DFT results

1. WOCl₄/W(110), clean surface, associative (non-dissociative) adsorption at 0.88 nm⁻²: r²SCAN+rVV10 (remark: partly dissociated, with a bond stretched by over 18%; at best metastable, as a reacted form is lower in r2SCAN+rVV10) E_def(surface) 0.53 eV, molecular deformation energy on adsorption 5.35 eV, interaction energy between the distorted adsorbate and distorted surface -11.15 eV, nonlocal dispersion component of E_ads -0.87 eV, ZPE change on adsorption 0.00 eV, maximum adsorbate vibrational wavenumber (harmonic approximation) 540 cm^-1
2. bare (0001) face of ruthenium, triethylaluminium adsorbed on a full inhibitor layer of aniline (bound by aniline → C6H6N* + ½ H2; 1.9 per nm²), less one molecule per cell,, surface cell area 1.57 nm²: transition-state theory on rev-vdW-DF2//r²SCAN+rVV10 (remark: not checked against measurements; with estimated vibrations) Arrhenius activation energy of molecular desorption at 250 °C 2.26 eV, decadic logarithm of the molecular desorption rate constant in s⁻¹ at 150 °C -7.1, decadic logarithm of the molecular desorption rate constant in s⁻¹ at 250 °C -1.9, decadic logarithm of the molecular desorption rate constant in s⁻¹ at 350 °C 1.6
3. wurtzite ZnO containing 8.33 at.% beryllium relative to total cations, (0001) film, equibiaxial strain -2%, one SQS realization, cell contents Zn₄₄Be₄O₄₈: LDA (remark: not checked against measurements) static dielectric constant perpendicular to c at fixed strain 8.77, static k value along c at fixed strain 9.42
4. Si (silicon) (Fd3̄m), substitutional B on the Si site at a perfect 60° dislocation, Burgers vector 1/2⟨110⟩, line along ⟨110⟩, glide plane (111), core structure: glide set, with a 5/7 ring and its core atoms paired along the line, one defect per 15.4 Å of line: r²SCAN (remark: this method missed its lab check) segregation energy to the dislocation with E_F at VBM + 0.21 eV, sign chosen so that positive means attraction 0.56 eV, segregation energy to the dislocation with E_F at VBM + 0.34 eV, sign chosen so that positive means attraction 0.56 eV
5. 4H-SiC (P63mc), Cu on Si's site, 4H polytype, hexagonal (h) Si site, neutral, 3 unpaired electrons, averaged over directions: HSE06 (partly with r²SCAN force constants) + T-matrix and Boltzmann transport (remark: the same calculation in r2SCAN missed its lab check; leaves out scattering by the defect's spin or reorientation; from a small supercell, whose images affect the defect strongly) defect concentration for a 10% reduction in lattice thermal conductivity at 300 K 2.4e+18 per cm³, defect concentration for a 50% reduction in lattice thermal conductivity at 300 K 6.3e+19 per cm³
6. reaction of the silicon oxynitride model cluster Si(NHSiH₃)(OSiH₃)(OH)-NHSiH₃ with aqueous HF₂⁻ to break the Si–N bond, 3 extra explicit H2O, [etchant] = 1 M, associative pathway: PBE0-D3(BJ)/SMD//B3LYP-D4 (remark: this method missed its lab check) Gibbs free energy change from the isolated reactants to transition state 3 (silicon–nitrogen bond scission) at 25 °C 18.3 kJ mol⁻¹, free energy of the product complex with respect to the isolated reactants at 25 °C -18.3 kJ mol⁻¹
7. gas-phase dissociative ionization e⁻ + C7F8 → C7F7⁺ (SMILES F[C](F)c1c(F)c(F)c(F)c(F)c1F) + F + 2 e⁻, parent molecule: octafluorotoluene: ωB97M-V//ωB97X-D3(BJ) thermochemical threshold E_th(0 K) 12.54 eV
8. Ca-substituted wurtzite Al₀.₆₇Sc₀.₃₃N, 12.5% on cation sites, with 4.17% of N sites vacant to compensate, stress-free, single Al₂₆Sc₁₆Ca₆N₄₆ special quasirandom structure, lowest-barrier path found without constraints for polarization reversal in 48 formula units: HSE06 on r²SCAN+rVV10 geometries calculated energy gap (at the transition state) 2.3 eV
9. the reaction Co(CH3N(CH2)CH2CH2N(CH3)CH3)Cl2* → CoCl2* + CH3N(CH2)CH2CH2N(CH3)CH3* on Al/Co-terminated CoAl(110): rev-vdW-DF2 (remark: this method missed its lab check; the barrier may be too low, as DFT didn't follow the whole path) energy barrier for the surface reaction from the adsorbed initial state 0.77 eV
10. Al-substituted rutile TiO₂ (16-f.u. supercell, 2 Al_Ti, 1 oxygen vacancy), lowest-energy config. found, (100) film, ε_biaxial = +2%, SG P1, ideal rutile a, b, c axes: LDA (remark: not checked against measurements; the rutile cell can't hold a distortion that may lower it; undoped rutile TiO2 comes out much too soft; includes local shifts around the defects) mean polar displacement Δ_Ti along a 0.035 Å, site-averaged Ti polar displacement δ_b 0.039 Å, avg. Ti polar shift ∥ c 0.050 Å
11. gas-phase dissociation GeH2(OH2)⁻ (in loosely held pieces) → GeH(OH2)⁻ (as loosely held pieces) + H: ωB97M-V//ωB97X-D3(BJ) (remark: not checked against measurements) D(0 K) 2.89 eV
12. In-Zn-O in the amorphous phase (In:Zn at. ratio 2:1), O atom (bonded to 2 In and 1 Zn at 1.99 to 2.18 Å), quenched sample no. 1, free of defects: HSE06 on r²SCAN geometries (remark: such values missed their lab check; a learned potential made the glass) ¹⁷O quadrupole coupling C_Q (eQV_zz/h) -3.68 MHz
13. α-tin monoxide (P4/nmm), Siᵢ defect: HSE (remark: a lower state may be missing; this method missed its lab check) most positive thermodynamically stable charge state 1 e, lower limit of the stable charge states 0.00 e
14. ordered Hf₀.₅Zr₀.₅O₂ (Pc), V_O-V_O, polar orthorhombic phase, alternating Hf/Zr (001) layers, charge state 0, O site coordinated by 2 Hf (2.12–2.24 Å) and 2 Zr (2.15–2.26 Å): r²SCAN (remark: such values missed their lab check, which had only other elements) initial-state Zr 3d core-level binding energy shift relative to the pristine crystal for an atom 1.7 Å from the defect center -0.72 eV, initial-state Zr 3d core-level binding energy shift relative to the pristine crystal for an atom 2.9 Å from the defect center -0.50 eV, initial-state Zr 3d core-level binding energy shift relative to the pristine crystal for an atom 3.4 Å from the defect center -0.31 eV
15. o-hafnia (Pca2₁), Hᵢ-Hᵢ, charge 0, C1 symmetry, local vibrational mode: the highest of 4, mainly a stretch of H-H: r²SCAN change in harmonic vibrational wavenumber upon substituting deuterium for both hydrogen atoms in the defect -1228.7 cm^-1, harmonic frequency ratio r = ω(H,H)/ω(D,D) for the doubly deuterated defect 1.414
16. Si₄O₅N₂ in the amorphous state, one Xe atom, at the minimum-energy site of one simulation cell, centre 2.12 Å from the closest atom of the guest-free glass, closest contact Xe···O = 3.06 Å: r²SCAN on r²SCAN+rVV10 geometries (remark: not checked against measurements; a learned potential made the glass; bonds of the glass change) solution energy E_sol (gas-phase reference, negative = bound) 0.70 eV